First-principles data

Calculations on LiGe3SbTe5 in Cm with DFT-HSE06 yield a computed band gap Eg of 0.82 eV.